Calculated properties

r2SCAN+U predicts that Ca2WMoO6 (P2_1/c) has a largest spin moment within a sphere of 1.69 μB and a best other order less best altermagnet of -3.3 meV per magnetic atom.
r2SCAN+rVV10 predicts that LiTl2U2S6 (C2/m) has a field gradient Vzz (Li) of -0.06 ×10²¹ V/m², a field gradient's asymmetry (Li) of 0.48, a quadrupole coupling size (Li) of 0.054 MHz, a highest NQR line (Li) of 0.028 MHz, a field gradient Vzz (Tl) of -7.38 ×10²¹ V/m² and a field gradient's asymmetry (Tl) of 0.11.
r2SCAN gives Y2Ir2Si (C2/c) a resistivity times mean free path along worst axis of 28.5 ×10⁻¹⁶ Ω m².
r2SCAN predicts that ScHfSn4 (Amm2) has a resistivity times mean free path along worst axis of 36.2 ×10⁻¹⁶ Ω m².